{"compound": "Cd4Hg2Se2Te3S", "space_group": "C2", "method": "SevenNet-0+D3(BJ) (machine-learned potential)", "transverse speed of sound in a polycrystal [km/s]": 1.142, "elastic Debye temperature [K]": 122.5}
{"compound": "YVS4", "space_group": "I41/amd", "method": "PET-OMAD-S (machine-learned potential)", "volume [Å³ per atom]": 23.4}
{"compound": "Ti2Pt2GeSi", "space_group": "R3m", "method": "SCAN", "remark": "doubtful: it includes the strain energy of another functional's geometry", "formation energy [eV per atom]": -1.21}
{"compound": "MgRh5", "space_group": "P-62m", "system": "+1% biaxial strain in the (0001) plane", "method": "HSE06", "volume [Å³ per atom]": 14.0}
{"compound": "In7As6Sb", "space_group": "R3m", "method": "PET-OMAD-S+D3(BJ) (machine-learned potential)", "remark": "without LO-TO splitting", "highest zone-center phonon [cm⁻¹]": 228}
{"compound": "Ti3Ru4Al", "space_group": "R-3m", "method": "OFR2", "density of states within about 0.2 eV of the Fermi level [states/eV per atom]": 0.549}
{"compound": "Lu3Se2SF3", "space_group": "R32", "method": "PBEsol", "remark": "without LO-TO splitting", "highest zone-center phonon [cm⁻¹]": 374}
{"compound": "Ta7Mo", "space_group": "Cmmm", "system": "-2.4% biaxial strain in the (010) plane", "method": "r2SCAN", "remark": "without LO-TO splitting", "highest zone-center phonon [cm⁻¹]": 212}
{"compound": "YNbO4", "space_group": "P2/c", "method": "r2SCAN", "lattice constant a [Å]": 5.107, "lattice constant b [Å]": 5.431, "lattice constant c [Å]": 5.312, "density [g/cm³]": 5.568, "mean distance to the nearest neighbour [Å]": 1.968, "β of the conventional cell [°]": 95.71, "observed": "YNbO4 (β-fergusonite, C2/c): density 5.57 g/cm³ (calculated from cell)"}
{"compound": "ZrGaCd2", "space_group": "I4/mmm", "system": "on the lattice of ZrGaTl2", "method": "r2SCAN", "remark": "without LO-TO splitting", "highest zone-center phonon [cm⁻¹]": 161}
{"compound": "CsLaIn2I6", "space_group": "R3", "system": "+1.6% biaxial strain in the (0001) plane, other dimensions held", "method": "HSE03", "theoretical smallest direct gap [eV]": 3.087}
{"compound": "LaAuMn2", "space_group": "R3m", "method": "PBEsol", "remark": "not the ground state", "density of states within about 0.2 eV of the Fermi level [states/eV per atom]": 1.440, "mean Fermi velocity [10⁵ m/s]": 1.667, "spin polarisation near the Fermi level [%]": -61.19, "shear modulus (Hill average) [GPa]": 16.19, "Young's modulus (Hill average) [GPa]": 39.86, "elastic constant C11 [GPa]": 74.55}